| Compound | Space group | Case | Theory | Remark | Result |
|---|---|---|---|---|---|
| diamond cubic silicon | Fd-3m, no. 227 | (B(Si) + Au(Si)) complex, overall spin moment 2 μB when the defect charge is 0, 3 μB when it is -1 | DFT (r2SCAN) | the spin is unsure; the pair isn't bound at some charges; this method missed its lab check | transition level above valence band (0/-1) 0.42 eV; transition level below conduction band (0/-1) 0.36 eV |
| CuAu-I ordered InGaAs2 | P-4m2 | Pt on Ga's site, an ordered alloy, in its lowest form at each charge | DFT (r2SCAN) | one charge would lose its carrier to a band; not checked against measurements | transition level above valence band (0/-1) 0.36 eV; pressure coefficient of the transition level's height above the valence band (0/-1) -2 meV/GPa; pressure coefficient of the transition level's depth below the conduction band (0/-1) 98 meV/GPa |
| silicon carbodiimide nitride (Si2CN4) | Aea2, no. 41 | Y(Si) | r2SCAN with HSE06 band edges + a polaron self-interaction correction | less sure for a partly filled d or f shell; the host's gap may be too narrow; this method missed its lab check | transition level above valence band (0/-1) 1.43 eV; transition level below conduction band (0/-1) 4.34 eV |
| wurtzite gallium nitride | - | (v(Ga) + Si(Ga)) complex, overall spin moment 1 μB when the defect charge is -1, 0 μB when it is -2 | DFT (r2SCAN) | this method missed its lab check | transition level above valence band (-1/-2) 1.39 eV; transition level below conduction band (-1/-2) 0.97 eV |
| tetragonal SrTiO3 | I4/mcm | vacancy of Ti, net spin 0 μB at charge 0 and 1 μB at charge -1, in a metastable form at charge 0 | HISS | a lower electronic state was found; one charge is never the lowest (negative U); depends on the cell's size; the host itself traps this carrier about as well; may include a distortion of the host itself; this method missed its lab check | transition level above valence band (0/-1) 0.27 eV; transition level below conduction band (0/-1) 3.79 eV |
| sapphire (alumina) | - | (H(i) + C(O)) complex, μ_tot(q = +2) = 1 μB, μ_tot(q = +1) = 0 μB, q = +2 in a metastable atomic configuration | hybrid DFT (HSE06) | one charge is never the lowest (negative U) | transition level above valence band (+2/+1) 1.89 eV; transition level below conduction band (+2/+1) 6.22 eV |
| orthorhombic antimony selenide | Pnma, no. 62 | S(Se), Wyckoff position 4c, coordinated by 3 Sb at an average distance of 2.76 Å | hybrid DFT (HSE06) | a charge may not be stable | transition level above valence band (+2/0) 0.09 eV; transition level below conduction band (+2/0) 1.35 eV |
| GaAlSb2 | P-4m2 | Pt on Ga's site, an ordered alloy | DD-RSH-CAM | spin-orbit coupling matters here, and is left out; less sure for a partly filled d or f shell; a lower state may be missing | transition level above valence band (+1/0) 0.14 eV; transition level below conduction band (+1/0) 1.02 eV; transition level above valence band (0/-1) 0.49 eV; transition level below conduction band (0/-1) 0.67 eV |
| an extra Ag atom in amorphous Si4O5N2 | - | mean over cells' lowest sites | DFT (r2SCAN) | not checked against measurements; a learned potential made the glass; charge or spin leaves the guest in some cells; inside a band | transition level above valence band (+2/+1) -0.68 eV |
| self-trapped holes (a peroxide at charge +2) in amorphous In-Ga-Zn oxide (In:Ga:Zn = 2:1:2) | - | localized within a few Å of a VBM O site, initially bonded to Zn (1.91 Å), Zn (1.95 Å), In (2.04 Å) and Zn (2.22 Å) | hybrid DFT (HSE06) | a learned potential made the glass; not checked against measurements, and a related check on crystals missed; one site in one model | transition level above valence band (+2/0) 0.78 eV |
| zincblende indium phosphide | - | P(i), overall spin moment 0 μB when the defect charge is +1, 1 μB when it is 0 | DD-r2SCAN | - | transition level above valence band (+1/0) 0.95 eV; transition level below conduction band (+1/0) 0.53 eV |
| rutile tin dioxide | P42/mnm, no. 136 | v(Sn), μ_tot(q = 0) = 0 μB, μ_tot(q = -1) = 1 μB, q = 0 in a metastable atomic configuration | HISS | the same atoms are lower as another defect; this method missed its lab check | transition level above valence band (0/-1) 1.84 eV; transition level below conduction band (0/-1) 2.21 eV |
| zincblende zinc selenide | F-43m, no. 216 | Pb(Zn), lowest-energy configuration for each charge state | DFT (r2SCAN) | not checked against measurements | transition level above valence band (+2/+1) 0.01 eV; pressure coefficient of the transition level's height above the valence band (+2/+1) -4 meV/GPa; pressure coefficient of the transition level's depth below the conduction band (+2/+1) 69 meV/GPa |
| rutile germanium dioxide | - | Os(Ge), lowest-energy configuration for each charge state | DFT (r2SCAN) | the spin is unsure; not checked against measurements | transition level above valence band (+1/0) 0.95 eV; pressure coefficient of the transition level's height above the valence band (+1/0) -1 meV/GPa; pressure coefficient of the transition level's depth below the conduction band (+1/0) 52 meV/GPa |
| ordered In0.25Al0.75As | P-43m, no. 215 | Mo(In), ordered alloy | hybrid DFT (HSE06) | less sure for a partly filled d or f shell | transition level above valence band (+1/0) 1.04 eV; transition level below conduction band (+1/0) 1.12 eV |
| an adatom of Br on free-standing monolayer 2H-MoSe2 | - | - | dielectric-dependent range-separated hybrid r2SCAN | such values missed their lab check | transition level above valence band (+1/0) 0.28 eV; transition level below conduction band (+1/0) 2.15 eV; transition level relative to the vacuum level (+1/0) -5.70 eV; transition level above valence band (0/-1) 1.27 eV; transition level below conduction band (0/-1) 1.17 eV; transition level relative to the vacuum level (0/-1) -4.72 eV |